1. amorphous HfO$_{2}$ surface bearing 6.7 OH groups per nm², reaction HfCl4 → HfCl3* + Cl* at a full inhibitor layer of benzotriazole (bound by benzotriazole + OH* → C6H4N3* + H2O; 4.2 per nm²), less one molecule per cell,, supercell area 1.19 nm², p$_{gas}$ = 10 Pa: transition-state theory on HSE06-D3(BJ)//r2SCAN+rVV10 (remark: not checked against measurements; from a constrained structure, not a true saddle; one patch of a glass that a learned potential made; other bonds change too; the top may be a constrained point on the way into the layer; with estimated vibrations) log10(k$_{rev}$/s⁻¹) at 250 °C 2.4
2. pristine TiN(100), reaction MoCl5 → MoCl4* + Cl* at a full inhibitor layer of phenylphosphonic acid (bound by PhPO3H2 → PC6H6O3* + ½ H2; 4.5 per nm²), less one molecule per cell,, supercell area 1.78 nm², p$_{gas}$ = 10 Pa: transition-state theory on r2SCAN+rVV10 (remark: not checked against measurements; each molecule is taken to wait as the bound ion; from a constrained structure, not a true saddle; the adsorbed precursor is ionized, so this holds only at about one per cell; the top may be a constrained point on the way into the layer; with estimated vibrations) Arrhenius activation energy of the reaction from the adsorbed state at 400 °C 0.69 eV, log10 of the first-order pre-exponential factor for reaction of the adsorbed species in s⁻¹ at 400 °C 12.2, log10 k$_{fwd}$ (k$_{fwd}$ in s⁻¹, adsorbed reactant) at 400 °C 7.0, lg(r$_{f}$ / s⁻¹) per site, reverse reaction excluded, T = 400 °C 4.1
3. hydroxylated hexagonal La$_{2}$O$_{3}$(0001) (10.0 OH/nm²), tricarbonyl(trimethylenemethane)ruthenium adsorbed on a full inhibitor layer of butanethiol (bound by BuSH + OH* → C4H9S* + H2O; 5.8 per nm²), less one molecule per cell,, 1.20 nm² of surface per supercell: transition-state theory on rev-vdW-DF2//r2SCAN+rVV10 (remark: not checked against measurements; the slab has a lower form; the surface has many forms, and lower ones may exist; with estimated vibrations) log10 of the rate coefficient for molecular desorption in s⁻¹ at 150 °C 12.0
4. (2×1)-O/W(110) with 1/2 ML of O at 3-fold sites, reaction MoCl5 → MoCl4* + Cl* at a full inhibitor layer of (dimethylamino)trimethylsilane (bound by SiMe3(NMe2) → SiC3H9* + C2H6N*; 1.2 per nm²), supercell area 1.70 nm², p$_{gas}$ = 10 Pa: transition-state theory on r2SCAN+rVV10 (remark: not checked against measurements; with estimated vibrations) log10(k$_{rev}$/s⁻¹) at 400 °C 5.6, lg(r$_{f}$ / s⁻¹) per site, reverse reaction excluded, T = 400 °C 4.1